Calculated properties

* Ru2Al3 (space group I4/mmm, no. 139), point defect Bi_Ru, substituted fraction x = 1/10: r²SCAN-L substitutional energy 4.5 eV
* Sc3Rh2In3 (space group P-62m, no. 189), point defect Ir_Rh, substituted fraction x = 1/6: r2SCAN substitutional energy 0.0 eV
* Ti6IrPd (space group Pm-3, no. 200), point defect Co_Ir, substituted fraction x = 1/4: HSE06 substitutional energy 2.9 eV
* HfPd9Zn2 (space group P4/mmm, no. 123), point defect In_Pd (site 2 of 4), substituted fraction x = 1/36: HSE06 (remark: doubtful: it includes the strain energy of another functional's geometry) substitutional energy -2.0 eV
* Pb2SnSe2Te (space group P3m1, no. 156), point defect Bi_Sn, substituted fraction x = 1/4: r2SCAN substitutional energy 0.7 eV
* MgZn2O3 (space group Pm, no. 6), point defect Al_Zn (site 4 of 4), substituted fraction x = 1/16: r²SCAN+SOC (remark: doubtful: it includes the strain energy of another functional's geometry) substitutional energy -2.7 eV
* BaAg2SnSe3Te (space group P1, no. 1), point defect Fe_Sn, substituted fraction x = 1/4: PET-OMat-S (machine-learned potential) substitutional energy 1.2 eV
* Nb5Si3 (space group Fmmm, no. 69), point defect Ta_Nb (11-fold site), substituted fraction x = 1/20: optB88-vdW (remark: doubtful: it includes the strain energy of another functional's geometry) substitutional energy 0.1 eV
* Ca2Pd6Si (space group R-3m, no. 166), point defect Pb_Si, substituted fraction x = 1/4: PBEsol substitutional energy 2.9 eV
* Zr2TiMo3N6 (space group P312, no. 149), point defect O_N, substituted fraction x = 1/18: r2SCAN (remark: doubtful: the cells may differ in a second way, such as a distortion that only some of them made, so their differences needn't come from the stated change) substitutional energy -2.0 eV
* Ba2Ca2As2O (space group I4/mmm), Ge substituting for As, 1 in 10: HSE06 substitutional energy 2.6 eV
* LaCo4B (space group P6/mmm, no. 191), point defect Ba_La (20-fold site), substituted fraction x = 1/6: HSE06 (remark: doubtful: it includes the strain energy of another functional's geometry) substitutional energy -1.3 eV